compound & symmetry & theory & result \\
\hline
Ti$_{3}$W$_{5}$ & #5 & DFT-r2SCAN & intrinsic resistivity at 300 K 21.5 μΩ·cm \\
La$_{2}$MgScNi$_{4}$Ga$_{4}$ & #12 & DFT-PBEsol & average volume per atom 17.7 Å³ per atom \\